Calculated properties

A neutral Ga vacancy defect in intermetallic YGa$_2$ (space group P6/mmm, No. 191) (24-atom cell) was studied in PBEsol, where its average outward displacement of the defect's nearest neighbors equals -0.254 Å and its maximum change in position of a host atom equals 0.254 Å. hafnium titanium niobium nitride (HfTi$_2$NbN$_4$) (space group P3m1, No. 156) was studied in WC, where its mean density of states in a window of roughly ±0.4 eV centred on E$_F$ equals 0.395 states/eV per atom.